Computed values

We ran PBE on the point defect V_N^{0} (site 1 of 6) in monoclinic ScGa3Al2N6 (space group Cm, No. 8) (36-atom supercell, referenced to the pure elements) and found that its defect formation energy is 4.3 eV.
We ran MACE-MPA-0 (machine-learned potential) on the point defect Ba_Sr^{0} in tetragonal BaSrTiO4 (space group I4mm, No. 107) (35-atom supercell, referenced to the pure elements) and found that its defect formation energy is 0.3 eV.
When the point defect Ge_Si^{0} in trigonal SnGe4Si (space group P3m1, No. 156) (24-atom supercell, referenced to the pure elements) is calculated with PET-OMAD-S (machine-learned potential), the defect formation energy is -0.1 eV.
When a neutral Al-on-Ga antisite (site 2 of 2) in InGa2AlO6 (space group R3) (40-atom cell, from the pure elements) is calculated with PBEsol, the defect formation energy is -2.9 eV.
We ran PBEsol on the point defect V_Cd^{0} in cubic spinel cadmium indium oxide (28-atom supercell, referenced to the pure elements) and found that its defect formation energy is 5.8 eV.
We ran PBEsol on the point defect V_Ga^{0} (next to 1 As and 3 P) in rhombohedral In3Ga2P2As3 (space group R3m, No. 160) (30-atom supercell, referenced to the pure elements) (remark: doubtful) and found that its defect formation energy is 2.9 eV.
When the point defect V_Si^{0} in elemental silicon (32-atom supercell, referenced to the pure elements) is calculated with MACE-MPA-0 (machine-learned potential), the defect formation energy is 2.6 eV. Experiment gives Si (Fd-3m) a vacancy formation energy of 3.6 eV (error 0.5 eV).
When the point defect Si_Ge^{0} (site 2 of 2) in trigonal Si2CGe (space group P3m1, No. 156) (32-atom supercell, referenced to the pure elements) is calculated with r2SCAN, the defect formation energy is -0.3 eV.
When the point defect O_i^{0} in rhombohedral MgSi2 (space group R-3m, No. 166) (48-site supercell, μ_Mg at the Mg-rich limit) is calculated with LAK (remark: doubtful: it includes the strain energy of another functional's geometry), the defect formation energy is -4.7 eV.
We ran PET-OMat-S (machine-learned potential) on the point defect Al_In^{0} in rhombohedral InAl3O6 (space group R3, No. 146) (40-atom supercell, referenced to the pure elements) and found that its defect formation energy is -3.5 eV.
We ran PBE on the point defect V_N^{0} in trigonal B2NP (space group P3m1, No. 156) (36-atom supercell, referenced to the pure elements) (remark: doubtful: it includes the strain energy of another functional's geometry) and found that its defect formation energy is 1.9 eV.
When the point defect Al_In^{0} (site 3 of 4) in monoclinic ScIn4AlN6 (space group Cm, No. 8) (36-atom supercell, referenced to the pure elements) is calculated with MACE-MPA-0 (machine-learned potential), the defect formation energy is -2.6 eV.
We ran MACE-MPA-0 (machine-learned potential) on the point defect H_i^{0} in hexagonal SrCaCu10 (space group P6/mmm, No. 191) (36-atom supercell, referenced to the pure elements) and found that its defect formation energy is 0.0 eV.
We ran PBE on the point defect Zn_Ti^{0} in tetragonal TiZnGa2 (space group P4/mmm, No. 123) (32-atom supercell, referenced to the pure elements) and found that its defect formation energy is 2.6 eV.
When the point defect Ge_Ti^{0} in orthorhombic TiGeO4 (space group Cmmm, No. 65) (24-atom supercell, referenced to the pure elements) is calculated with PBEsol, the defect formation energy is 4.4 eV.
We ran r²SCAN+D3(BJ) on the point defect V_Te^{0} (site 5 of 6) in monoclinic BiSb5Se3Te6 (space group Cm, No. 8) (45-atom supercell, referenced to the pure elements) and found that its defect formation energy is 1.7 eV.
We ran MACE-MPA-0 (machine-learned potential) on a neutral Zr vacancy (4-fold site) in HfZr2TiO8 (space group I-4) (24-atom cell, from the pure elements) and found that its defect formation energy is 15.2 eV.
When the point defect Ni_i^{0} in monoclinic Co4NiSi10 (space group C2/m, No. 12) (45-atom supercell, referenced to the pure elements) is calculated with LDA, the defect formation energy is -0.2 eV.
When the point defect Se_i^{0} in trigonal HfZr3SSe7 (space group P3m1, No. 156) (36-atom supercell, referenced to the pure elements) is calculated with PBE+D3(BJ), the defect formation energy is 1.4 eV.
When a neutral Al vacancy (6-fold site) in TbAl4 (space group Imma) (30-atom cell, Al-rich) is calculated with PET-OMat-S (machine-learned potential), the defect formation energy is 1.2 eV.
We ran PET-OMat-S (machine-learned potential) on the point defect Pt_Bi^{0} in NiAs-type platinum monobismuthide (space group P63/mmc, No. 194) (32-site supercell, μ_Pt at the Pt-rich limit) and found that its defect formation energy is 0.9 eV.
When the point defect V_Mn^{0} in CsCl-type MnHg (space group Pm-3m, No. 221) (32-site supercell, μ_Hg at the Hg-rich limit) is calculated with PET-OMat-S (machine-learned potential), the defect formation energy is 0.2 eV.
When a neutral Te vacancy (next to 3 Mo) in MoTaTe4 (space group P-6m2) (24-atom cell, from the pure elements) is calculated with PBEsol (remark: doubtful: it includes the strain energy of another functional's geometry), the defect formation energy is 3.1 eV.
When the point defect V_Lu^{0} in cubic LuAu2In (space group Fm-3m, No. 225) (32-atom supercell, referenced to the pure elements) is calculated with WC (remark: doubtful: it includes the strain energy of another functional's geometry), the defect formation energy is 3.8 eV.
We ran LAK on a neutral Mg vacancy in MgAl2S4 (space group Fd-3m) (28-atom cell, from the pure elements) (remark: doubtful: it includes the strain energy of another functional's geometry) and found that its defect formation energy is 5.7 eV.
We ran r2SCAN on the point defect Al_i^{0} in monoclinic Al4P3Sb (space group Cm, No. 8) (32-atom supercell, referenced to the pure elements) and found that its defect formation energy is 3.5 eV.
When the point defect V_Si^{0} (site 6 of 9) in rhombohedral GeSi9 (space group R3m, No. 160) (40-site supercell, μ_Si at the Si-rich limit) is calculated with SevenNet-0 (machine-learned potential), the defect formation energy is 2.3 eV.
We ran PBE on a neutral As vacancy (4-fold site) in CsRb4Ca2As3 (space group I4/mmm) (30-atom cell, from the pure elements) and found that its defect formation energy is 3.6 eV.
When the point defect V_S^{0} (site 1 of 3) in triclinic Pb3S2Se (space group P-1, No. 2) (36-atom supercell, referenced to the pure elements) is calculated with r2SCAN, the defect formation energy is 2.6 eV.
We ran SevenNet-0 (machine-learned potential) on the point defect As_Zn^{0} in chalcopyrite zinc silicon diarsenide (space group I-42d, No. 122) (32-atom supercell, referenced to the pure elements) and found that its defect formation energy is 0.9 eV.
When the point defect C_Si^{0} (site 3 of 7) in monoclinic Si7C (space group Cm, No. 8) (32-site supercell, μ_C at the C-rich limit) is calculated with PET-OMat-S (machine-learned potential), the defect formation energy is 2.4 eV.
We ran optB88-vdW on the point defect Te_S^{0} (site 5 of 5) in triclinic Mo4Te3S5 (space group P1, No. 1) (24-atom supercell, referenced to the pure elements) (remark: doubtful: it includes the strain energy of another functional's geometry) and found that its defect formation energy is 1.6 eV.